DFT results

* Si: the Si(001) surface with 1 C, 1 Ge and 1 H added, structure 01dade: DFT-r2SCAN energy referenced to the starting point -0.45 eV